Q: What does SevenNet-0 (machine-learned potential) give for a neutral Ti-on-Nb antisite defect (Ti(Nb)) (site 2 of 2) in MoTiNb2C4 [I-4m2, No. 119] (32-atom cell, μi = μi(pure element))?
A: The ΔEf is -0.99 eV.

Q: What does rVV10 give for the neutral N interstitial (N(i)) in TiTe [P4/nmm, No. 129] (Te-rich limit, 32-atom supercell)?
A: The ΔEf is -1.29 eV.

Task: estimate the r²SCAN+SOC result for a neutral Mg-on-Y antisite defect (Mg(Y)) in CuAgIrY3Mg3 [P3, No. 143] (27-atom cell, μi = μi(pure element)) (remark: doubtful: it includes the strain energy of another functional's geometry).
Answer: ΔEf 0.92 eV

Task: estimate the GGA-PBEsol result for a neutral Zn-on-Ti antisite (next to 3 N) in Ti3ZnCN [P-3m1] (48-atom cell, from the pure elements).
Answer: ΔEf 2.40 eV

Q: What does GGA-PBEsol give for a neutral vacant Ba site (Va(Ba)) in LaBaTe2 [R3m, No. 160] (28-atom cell, μi = μi(pure element))?
A: The ΔEf is 1.94 eV.

Q: What does MACE-MPA-0 (machine-learned potential) give for a neutral Ta-on-W antisite defect (Ta(W)) in Ru9WTa2 [P4/mmm, No. 123] (48-atom cell, μi = μi(pure element))?
A: The ΔEf is -0.60 eV.

Task: estimate the WC result for a neutral Ge-on-P antisite defect (Ge(P)) in Fe2YGeP [I4mm, No. 107] (25-atom cell, μi = μi(pure element)) (remark: doubtful: it includes the strain energy of another functional's geometry).
Answer: ΔEf 1.58 eV

Q: What does r²SCAN give for a neutral Rh-on-Ir antisite defect (Rh(Ir)) in RhIr2Nb [P4/mmm, No. 123] (32-atom cell, μi = μi(pure element))?
A: The ΔEf is 0.13 eV.

Task: estimate the GGA-PBEsol result for a neutral Sn-on-Si antisite (site 1 of 2) in Sn3Si2 [Imma] (30-atom cell, Sn-rich).
Answer: ΔEf 0.10 eV

Task: estimate the PET-OMat-S (machine-learned potential) result for a neutral vacant N site (Va(N)) (site 1 of 6) in Y2Mg3Si3N8 [Pm, No. 6] (32-atom cell, μi = μi(pure element)).
Answer: ΔEf 2.61 eV

Task: estimate the r²SCAN result for a neutral vacant S site (Va(S)) in SnAlS2 [R-3m, No. 166] (28-atom cell, μi = μi(pure element)).
Answer: ΔEf 1.31 eV

Task: estimate the GGA-PBEsol result for a neutral Zn-on-Mg antisite defect (Zn(Mg)) in ordered Mg0.25Cd0.5Zn0.25S [R3m, No. 160] (32-atom cell, μi = μi(pure element)).
Answer: ΔEf 1.26 eV

Q: What does MACE-MPA-0 (machine-learned potential) give for a neutral N interstitial in Mn6CN2 [P-31m] (27-atom cell, from the pure elements)?
A: The ΔEf is 0.28 eV.

Q: What does GGA-PBEsol give for a neutral vacant Pt site (Va(Pt)) (next to 6 Se) in a sheet of Pt2VSSe5 (27-atom cell, μi = μi(pure element))?
A: The ΔEf is 2.08 eV.

Task: estimate the DFT-LDA result for a neutral As-on-In antisite (site 1 of 3) in In3Al3P5As [P1] (24-atom cell, from the pure elements) (remark: doubtful: it includes the strain energy of another functional's geometry).
Answer: ΔEf 1.87 eV

Q: What does HSE give for a neutral Au-on-Rh antisite defect (Au(Rh)) (site 1 of 2) in AuRh3Y4 [P4/mmm, No. 123] (32-atom cell, μi = μi(pure element)) (remark: doubtful: it includes the strain energy of another functional's geometry)?
A: The ΔEf is 0.53 eV.

Q: What does GGA-PBEsol give for a neutral Al-on-Au antisite defect (Al(Au)) (next to 4 Al, 6 Au, 3 Mg and 1 Sc) in Al2Au4ScMg [R-3m, No. 166] (32-atom cell, μi = μi(pure element))?
A: The ΔEf is 0.79 eV.

Task: estimate the r²SCAN+rVV10 result for a neutral In-on-Y antisite defect (In(Y)) (site 2 of 2) in In3Y [C2/m, No. 12] (In-rich limit, 36-atom supercell).
Answer: ΔEf 0.52 eV

Q: What does DFT-LDA give for a neutral Pd vacancy in Pt2Pd [I4/mmm] (27-atom cell, Pd-rich) (remark: doubtful: it includes the strain energy of another functional's geometry)?
A: The ΔEf is 1.95 eV.

Task: estimate the AM05 result for the neutral Li interstitial (Li(i)) in ZrLa2O5 [Cmcm, No. 63] (32-atom cell, μi = μi(pure element)) (remark: doubtful: it includes the strain energy of another functional's geometry).
Answer: ΔEf 0.41 eV

Q: What does DFT-LDA give for a neutral vacant Tl site (Va(Tl)) (14-fold site) in FeTl3Cl5 [Fmmm, No. 69] (36-atom cell, μi = μi(pure element)) (remark: doubtful: it includes the strain energy of another functional's geometry)?
A: The ΔEf is 0.90 eV.

Q: What does GGA-PBEsol give for a neutral In vacancy in Y3Pt2AgIn3 [P31m] (27-atom cell, from the pure elements)?
A: The ΔEf is 1.22 eV.

Q: What does PET-MAD-S 1.6 (machine-learned potential) give for a neutral vacant Al site (Va(Al)) in AlAg2Ca5 [Fmmm, No. 69] (32-atom cell, μi = μi(pure element))?
A: The ΔEf is 1.03 eV.

Task: estimate the DFT-LDA result for a neutral Se-on-Sn antisite defect (Se(Sn)) in ordered Sn0.5Ge0.5Se2 [Pc, No. 7] (36-atom cell, μi = μi(pure element)) (remark: doubtful: it includes the strain energy of another functional's geometry).
Answer: ΔEf 2.22 eV

Task: estimate the r²SCAN result for a neutral Tl-on-K antisite defect (Tl(K)) in TaTl2KSe4 [I-42m, No. 121] (32-atom cell, μi = μi(pure element)).
Answer: ΔEf 1.68 eV

Q: What does MACE-MPA-0 (machine-learned potential) give for a neutral vanadium-on-Ga antisite defect in GaNiV [P63/mmc, No. 194] (36-atom cell, μi = μi(pure element))?
A: The ΔEf is 0.96 eV.

Q: What does mBEEF give for a neutral vacant P site (Va(P)) (site 3 of 4) in Al5InP4As2 [Pm, No. 6] (24-atom cell, μi = μi(pure element)) (remark: doubtful: it includes the strain energy of another functional's geometry)?
A: The ΔEf is 3.27 eV.

Q: What does GGA-PBEsol give for a neutral Zn-on-Te antisite defect (Zn(Te)) (site 6 of 7) in Zn6HgTe7 [P1, No. 1] (28-atom cell, μi = μi(pure element))?
A: The ΔEf is 3.35 eV.

Q: What does HSE give for a neutral S vacancy (site 5 of 5) in MgZn5S5Se [Pm] (24-atom cell, from the pure elements)?
A: The ΔEf is 4.03 eV.

Q: What does r²SCAN give for a neutral vacant S site (Va(S)) in AuCsSe2S [C2/c, No. 15] (30-atom cell, μi = μi(pure element))?
A: The ΔEf is 0.25 eV.

Task: estimate the HSE result for a neutral Al-on-Ti antisite in Ti3Ir2NiAl3 [P-62m] (27-atom cell, from the pure elements) (remark: doubtful: it includes the strain energy of another functional's geometry).
Answer: ΔEf 0.65 eV

Q: What does BEEF-vdW give for a neutral Ga-on-Nb antisite defect (Ga(Nb)) in ordered NbGa1.5Al1.5 [P-4m2, No. 115] (32-atom cell, μi = μi(pure element))?
A: The ΔEf is 3.00 eV.